Simulation summary

compound & space group & case & method & result \\
\hline
Th2S2SeH2 & - & sheet & DFT (PBEsol) & electron affinity 4.57 eV \\
SnCaSeO$_{6}$ & P312 & - & r2SCAN meta-GGA & lattice constant a 5.129 Å; lattice constant c 5.007 Å; density 4.858 g/cm³; mean distance to the nearest neighbour 1.906 Å; mean distance from Se to its 6 nearest neighbours 1.815 Å \\
Zr$_{6}$C$_{2}$N$_{3}$O & C2/m & - & HISS & theoretical band gap 0.00 eV \\
Bi2Te3-type In2Te3 & R-3m & Si substituting for In, 1 in 14 & r2SCAN+D3(BJ) & density of states within about 0.4 eV of the Fermi level 0.314 states/eV per atom \\